Simulation summary

| Compound | Case | Functional | Remark | Shift of the vacuum level from the unmodified surface, relative to the potential deep in the slab [eV] |
|---|---|---|---|---|
| OH-terminated β-Ga2O3(010) (5.8 terminal and 5.8 bridging groups per nm²) after exchange of 2.9 OH groups per nm² for chlorine | surface area of 1.37 nm² per cell | r2SCAN+rVV10 | - | 0.94 |
| initially bare Ge(100), with buckled dimers (p(2×2)), after adsorbing 1.6 O per nm² | 1.28 nm² cell | RPBE//r2SCAN+rVV10 | a rebuilt layer, which a real surface needn't reach; r2SCAN+rVV10 missed its lab check on level shifts | 0.21 |
| reconstructed, initially clean β-Si3N4(0001) slab with 3 Cl substituted for each of 4.0 N atoms per nm² | surface area of 1.50 nm² per cell | rev-vdW-DF2//r2SCAN+rVV10 | a rebuilt layer, which a real surface needn't reach | 0.72 |
| AlN(10-10), with one F on each top Al and one H on each top N, after adsorbing 6.5 HF per nm² | surface area of 0.93 nm² per cell | r2SCAN+rVV10 | a rebuilt layer, which a real surface needn't reach | -0.73 |
| SiO2(0001) α-quartz slab, initially clean with siloxane termination, following replacement of oxygen by chlorine (0.7 O nm⁻², 2 Cl for each) | surface area of 1.44 nm² per cell | RPBE//r2SCAN+rVV10 | - | 0.01 |
| GaN(0001) having three Ga–OH and one Ga–H2O per four top-layer Ga atoms, with 5.7 Ga–OH per nm² then converted to Ga–Cl | surface area of 1.05 nm² per cell | r2SCAN+rVV10 | a rebuilt layer, which a real surface needn't reach; the polar slab has an unscreened field; the starting surface has a lower form | 0.86 |
| reorganized amorphous InGaZnO4 surface with OH termination after HCl adsorption to a coverage of 0.9 nm⁻² | surface area of 1.16 nm² per cell | r2SCAN+rVV10 | a rebuilt layer, which a real surface needn't reach; one patch of a glass that a learned potential made | 0.47 |
| initially bare anatase TiO2(101), after replacing 5.2 O per nm² by S | surface area of 1.16 nm² per cell | HSE06//r2SCAN+rVV10 | - | 0.80 |